Calculated properties

compound & symmetry & system & functional & remark & result \\
\hline
cubic BaSnF₆ & Fm3̄m & -1.6% biaxial strain in the (001) plane & DFT-PBEsol & - & energy relative to the unstrained cell 4.867 meV/atom; mean in-plane stress, positive in tension -2.201 GPa \\
rhombohedral Mg₂Hg₃Se₃Te₂ & R3m & -3% biaxial strain in the (0001) plane & DFT-PBEsol & - & energy relative to the unstrained cell 13.18 meV/atom; mean in-plane stress, positive in tension -2.358 GPa \\
4H-Ge & - & -0.8% uniaxial strain along [11-20] & DFT-PBEsol & - & energy relative to the unstrained cell 0.557 meV/atom; uniaxial stress, positive in tension -0.918 GPa \\
tetragonal Sr₂ZnTe₂F₂ & P4̄m2 & +1.2% biaxial strain in the (100) plane & TM & doubtful: the cell may not be fully relaxed & energy relative to the unstrained cell 4.146 meV/atom \\
orthorhombic CoGe₂ & Cmce & -0.75% biaxial strain in the (001) plane & PET-OMat-S (machine-learned potential) & - & energy relative to the unstrained cell 1.090 meV/atom; mean in-plane stress, positive in tension -1.629 GPa \\
tetragonal Ga₃PAs₂ & I4̄m2 & +1.2% biaxial strain in the (001) plane & PET-MAD-S 1.6+D3(BJ) (machine-learned potential) & - & energy relative to the unstrained cell 2.160 meV/atom; mean in-plane stress, positive in tension 1.320 GPa \\
rhombohedral ordered Rb₂Se₀.₅Te₀.₅ & R3̄m & -3.6% biaxial strain in the (11-20) plane, other dimensions held & DFT-PBEsol & - & energy relative to the unstrained cell 12.87 meV/atom; mean in-plane stress, positive in tension -1.350 GPa \\
chalcopyrite CuGaTe2 & I-42d & -1.5% uniaxial strain along [110] & PBEsol+D3(BJ) & - & energy relative to the unstrained cell 1.423 meV/atom; uniaxial stress, positive in tension -1.163 GPa \\